Simulation summary

Within r²SCAN with a full core hole, an O atom (neighbours Zn at 1.89 Å (which has 2 O), Zn at 1.92 Å (4 O), Zn at 1.95 Å (4 O); 2.8 Å from the defect) at an O vacancy (charge 0; the missing O was bonded to 4 Zn; nearest metals Zn at 1.4 Å, Zn at 1.4 Å, Zn at 1.7 Å, Zn at 3.1 Å and Zn at 3.4 Å) in gallium zinc oxide (amorphous, 1 Ga per 2 Zn) (1 eV broadening, energy scale calibrated to ZnO's measured peak) (remark: such values missed their lab check; a learned potential made the glass) is found to have an onset energy of the oxygen K-edge NEXAFS spectrum at the 0.25 Mb level of 531.29 eV, an O K-edge XAS centroid (528–548 eV) of 538.50 eV, an O K-edge XAS peak position (1st of 3 peaks) of 533.8 eV, an energy of the 2nd of 3 maxima in the oxygen K-edge X-ray absorption spectrum of 536.2 eV and an O K-edge absorption peak energy (3rd of 3 peaks) of 540.2 eV.